Computed values

1. ideal β-cristobalite SiO2, uniaxial strain ε = +1.2% along [001]: PBE (remark: doubtful) orientationally averaged effective hole mass (harmonic average) 1.418 m_0
2. Y2ScBN4 [Cm]: revPBE orientationally averaged effective hole mass (harmonic average) 1.762 m_0
3. GaSc3O6 [R3], under biaxial strain of +1% in the (0001) plane: r²SCAN orientationally averaged effective hole mass (harmonic average) 1.276 m_0, strain energy Es 2.543 meV per atom, direction-averaged in-plane stress σip (positive for tension) 3.849 GPa
4. WMoS2Se2 [Pm]: PBE orientationally averaged effective hole mass (harmonic average) 0.750 m_0
5. K3TaO8 [I-42m], -1.5% biaxial strain in the (001) plane: r2SCAN+D3(BJ)-ATM (remark: doubtful) orientationally averaged effective hole mass (harmonic average) 3.636 m_0
6. Sn4S5Se3 [Cm], +3% strain along [010], no Poisson relaxation: PBE+D3(BJ) orientationally averaged effective hole mass (harmonic average) 0.747 m_0, strain energy Es 6.997 meV per atom, uniaxial stress (tension positive) 3.098 GPa
7. Sr2HfSnO6 [C2/m]: PBE (remark: doubtful) orientationally averaged effective hole mass (harmonic average) 2.078 m_0
8. Sc3In2N5 [C2/m], +1% strain along [001], no Poisson relaxation: PBE (remark: doubtful: the differences between the cells may be largely numerical noise or rounding) orientationally averaged effective hole mass (harmonic average) 0.457 m_0